Q: What does r²SCAN give for NaTl-type LiZn(111) (14.2 Å thick)?
A: The theoretical energy gap is 0.00 eV.

Q: What does RPBE give for β-Sn$_{3}$N$_{4}$ (P6$_{3}$/m)?
A: The theoretical energy gap is 0.25 eV.
Experiment gives Sn3N4 (γ, spinel, Fd-3m) a band gap of 1.6 eV (direct, approximate).

Task: estimate the LDA result for Sn$_{2}$SiGe$_{3}$(11$\bar{2}$0) (P3m1) (hydrogen-terminated film, 4.2 Å thick).
Answer: theoretical energy gap 1.84 eV

Q: What does PBE0@PBE give for ordered In$_{0.5}$Ga$_{0.5}$S (R3m)?
A: The theoretical energy gap is 2.25 eV.

Task: estimate the HSE result for a sheet of Sb$_{2}$STe$_{2}$ (R3m) (1L).
Answer: theoretical energy gap 1.18 eV

Task: estimate the GGA-PBE result for ordered In$_{0.4}$Ga$_{0.4}$Al$_{0.2}$Sb$_{0.6}$As$_{0.4}$ (Cm).
Answer: theoretical energy gap 0.00 eV

Q: What does GGA-PBE give for BaSeS (Cc)?
A: The theoretical energy gap is 1.09 eV.

Task: estimate the r2SCAN+D3(BJ) result for a sheet of 2H-LaBr$_{2}$ (P6$_{3}$/mmc) (2-layer stack).
Answer: theoretical energy gap 0.00 eV

Q: What does HSE give for the (11-20) surface of SnSi3 (P3m1) (12.2 Å film, hydrogen-capped)?
A: The theoretical energy gap is 1.44 eV.

Task: estimate the HSE06@PBE result for Hf2SiGeO8 (Immm).
Answer: theoretical energy gap 3.33 eV

Task: estimate the r²SCAN result for Cs$_{2}$SeBr$_{6}$(111) (Fm$\bar{3}$m) (18.5 Å thick).
Answer: theoretical energy gap 2.20 eV

Q: What does HSE06@PBE give for Au$_{2}$O$_{3}$ (Fdd2)?
A: The theoretical energy gap is 2.49 eV.

Task: estimate the PBE0@PBE result for ordered PbSe$_{0.6}$Te$_{0.4}$(100) (C2/m) (6.4 Å thick).
Answer: theoretical energy gap 2.04 eV

Q: What does HSEsol give for SnBiSbTe$_{4}$ (R3m)?
A: The theoretical energy gap is 0.44 eV.

Q: What does HSE06@PBE give for ordered CdS$_{0.5}$Se$_{0.25}$Te$_{0.25}$ (Pm)?
A: The theoretical energy gap is 0.99 eV.

Q: What does HSE06@PBE give for ordered AlP$_{0.5}$Sb$_{0.5}$ (P3m1)?
A: The theoretical energy gap is 0.89 eV.

Q: What does HSE06@PBE give for a sheet of SnPtS$_{4}$ (P2/m) (2-layer stack)?
A: The theoretical energy gap is 2.07 eV.

Task: estimate the HSE06@PBE result for Pb$_{3}$SSe$_{2}$(11$\bar{2}$0) (P$\bar{3}$m1) (8.7 Å thick).
Answer: theoretical energy gap 1.83 eV

Q: What does HSE06@PBE give for a sheet of ordered PtTe$_{0.5}$S$_{1.5}$?
A: The theoretical energy gap is 1.81 eV.

Q: What does LDA give for Ga$_{2}$AsBi (P3m1)?
A: The theoretical energy gap is 0.00 eV.

Task: estimate the PBE0@PBE result for ordered In$_{0.5}$Al$_{0.5}$Sb (R3m).
Answer: theoretical energy gap 1.38 eV

Task: estimate the HSE06@PBE result for ordered Ge$_{0.875}$Si$_{0.125}$(110) (C2/m) (hydrogen-terminated film, 13.0 Å thick).
Answer: theoretical energy gap 1.14 eV

Task: estimate the GGA-PBE result for the (100) surface of B19 TiPt (Pmma) (4.6 Å film).
Answer: theoretical energy gap 0.00 eV

Q: What does PBE+D3 give for a sheet of ordered Ge$_{0.5}$Si$_{0.5}$P (Cm) (2-layer stack)?
A: The theoretical energy gap is 0.97 eV.